Relaxed structures from a DFT study of the aqueous cleavage of the Si-C bond of Si(OH)2-CH2 in the ring Si(OH)2CH2(SiH2CH2) (a cluster model of SiC or SiCO) by F⁻; 3 further explicit waters

They can include metastable forms and fragments. Learned potentials proposed many of the starting structures.

The reactants' complex (2 C, 1 F, 14 H, 5 O and 2 Si atoms, charge -1, singlet), relaxed in B3LYP-D4 in a continuum of water:
24
pbc="F F F"
O -0.663 1.445 -0.678
Si -0.804 -0.187 -0.784
O -1.424 -0.871 0.582
C -1.806 -0.701 -2.287
Si -0.256 -1.608 -2.909
C 0.761 -1.055 -1.404
F 1.044 2.378 0.963
O 2.419 0.224 1.448
O 0.107 -0.572 2.793
O -0.38 2.149 3.122
H 0.02 1.828 -0.042
H -0.878 -0.804 1.414
H -2.134 0.13 -2.93
H -2.67 -1.351 -2.077
H -0.427 -3.082 -3.01
H 0.258 -1.101 -4.208
H 1.131 -1.876 -0.771
H 1.601 -0.386 -1.65
H 1.944 1.073 1.224
H 2.473 -0.258 0.61
H 0.986 -0.434 2.367
H -0.158 0.345 3.038
H -1.287 2.409 2.903
H 0.146 2.306 2.287

The products' complex (2 C, 1 F, 14 H, 5 O and 2 Si atoms, charge -1, singlet), relaxed in B3LYP-D4 in a continuum of water:
24
pbc="F F F"
O 0.928 0.652 -2.054
Si 0.217 1.544 -0.857
O -1.319 1.224 -0.624
C 1.274 1.485 0.673
Si 1.13 -0.063 1.718
C 1.325 -1.633 0.719
F 0.396 3.08 -1.43
O -2.263 -1.181 -0.93
O -2.461 1.852 1.674
O -0.309 -1.698 -2.742
H 0.498 -0.2 -2.316
H -1.904 -0.245 -0.774
H 1.021 2.349 1.314
H 2.332 1.607 0.377
H -0.192 -0.078 2.409
H 2.163 -0.034 2.795
H 0.499 -1.741 -0.001
H 1.327 -2.519 1.375
H -2.118 -1.651 -0.096
H -1.049 -1.635 -2.081
H -1.985 1.327 2.334
H -2.011 1.621 0.806
H 2.271 -1.619 0.154
H 0.232 -2.444 -2.443

An intermediate (2 C, 1 F, 14 H, 5 O and 2 Si atoms, charge -1, singlet), relaxed in B3LYP-D4 in a continuum of water:
24
pbc="F F F"
O 0.98 1.146 -0.198
Si 0.503 -0.494 -0.271
O -0.62 -1.133 0.849
C 1.399 -1.587 -1.556
Si 0.364 -0.81 -2.92
C -0.852 -0.151 -1.663
F 1.775 -0.812 1.024
O -2.667 0.516 1.557
O 1.206 0.737 3.261
O -0.606 2.407 1.764
H 1.806 1.27 0.294
H -0.209 -1.443 1.671
H 1.101 -2.641 -1.4
H 2.498 -1.543 -1.59
H 1.106 0.26 -3.648
H -0.157 -1.748 -3.96
H -1.721 -0.825 -1.567
H -1.222 0.879 -1.787
H -1.981 -0.135 1.259
H -3.223 0.666 0.778
H 1.472 0.154 2.52
H 0.558 1.35 2.852
H -0.094 2.091 0.987
H -1.415 1.847 1.743

A reactant or product on its own (2 C, 8 H, 2 O and 2 Si atoms, singlet), relaxed in B3LYP-D4 in a continuum of water:
14
pbc="F F F"
O -1.714 1.531 0.023
Si -0.494 0.537 -0.489
O -0.257 0.656 -2.123
C -0.641 -1.275 -0.031
Si 0.983 -1.063 0.94
C 1.034 0.803 0.562
H -2.599 1.409 -0.355
H 0 1.516 -2.49
H -1.506 -1.51 0.609
H -0.609 -1.992 -0.866
H 0.877 -1.388 2.385
H 2.122 -1.815 0.354
H 0.872 1.437 1.448
H 1.932 1.156 0.031

A reactant or product on its own (2 C, 1 F, 9 H, 2 O and 2 Si atoms, singlet), relaxed in B3LYP-D4 in a continuum of water:
16
pbc="F F F"
C 0.473 1.145 -1.752
Si 0.965 -0.567 -1.187
C 0.785 -0.773 0.677
Si -0.83 -0.322 1.414
O -1.142 1.284 1.484
O -2.041 -1.023 0.574
F -0.894 -0.87 2.943
H 1.056 1.911 -1.216
H 0.653 1.267 -2.832
H -0.596 1.331 -1.559
H 2.383 -0.837 -1.551
H 0.132 -1.593 -1.871
H 1.01 -1.823 0.934
H 1.559 -0.153 1.166
H -0.544 1.872 1.971
H -2.967 -0.85 0.807
